Formula  Symmetry  System  Theory  Percentage of hole resistivity due to acoustic phonon scattering (rounded to the nearest 5%) [%]  HSE06 valence-band density-of-states mass [m0]
HSeY  P63/mmc, #194  carriers: holes  PBEsol, with HSE06's band energies  0.0  0.39
LiBe2AlTe4  I-4  carriers: holes  PBEsol, with HSE06's band energies  15  0.70
CsH3Mg  R-3m, #166  carriers: holes  PBEsol, with HSE06's band energies  10  3.19
HgK2O2  I4/mmm, #139  carriers: holes  PBEsol, with HSE06's band energies  0.0  4.46